First-principles data

YSc3Al2N6 (P2/m), neutral Sc vacancy (site 2 of 2), 24-atom cell | rSCAN (remark: doubtful: the moment doesn't fit the electron count, so bands are partly filled on this k-mesh) | total spin moment per cell 1.824 μB | highest spin moment of any atom 0.176 μB
SnCl2 (C2/m), neutral Cl vacancy (site 1 of 3), 27-atom cell | BEEF-vdW | theoretical largest eigenvalue gap in the neighborhood of the Fermi level 1.222 eV | theoretical HOMO-LUMO energy gap ΔEHL 0.184 eV; vs observed: undoped SnCl2 (Pnma): band gap 3.9 eV
Pb2STe (C2/m), (001) face, 7.2 Å film | DFT-PBEsol | specific surface energy 0.4 J m⁻²
B2 PtAl | LAK | volume per atom 15 A^3/atom
Tl2ZrSe3 (P21/m) | DFT-PBEsol | volume per atom 27 A^3/atom
TiSnPtS6 (R3), sheet, 4 layers | r2SCAN+D3(BJ) (remark: doubtful: the cells may differ in a second way, such as a distortion that only some of them made, so their differences needn't come from the stated change) | valence band maximum below the vacuum level 6.6 eV
Cr5WOs2S8 (P1) | DFT-PBEsol | volume per atom 14 A^3/atom
SnGe11Si2 (Cm), neutral Ge vacancy (site 9 of 11), 42-atom cell | DFT-HSE06 (remark: doubtful: the moment doesn't fit the electron count, so bands are partly filled on this k-mesh) | theoretical HOMO-LUMO energy gap ΔEHL 0.000 eV | total spin moment per cell 1 μB | highest spin moment of any atom 0.072 μB